Computed values

gas-phase dissociative electron attachment e⁻ + GeMe(OMe)2 → GeMe(OMe) + OCH3⁻ by B2GP-PLYP-D3(BJ)//ωB97X-D3(BJ) (remark: not checked against measurements) -> reaction threshold energy from thermochemistry at 0 K 0.68 eV